Calculated properties

Pd8Si2Te in C2/m / r2SCAN / formation enthalpy -0.52 eV per atom
KCd3Cl7·4H2O in P21/m / r2SCAN+rVV10 / electron effective mass 0.44 mₑ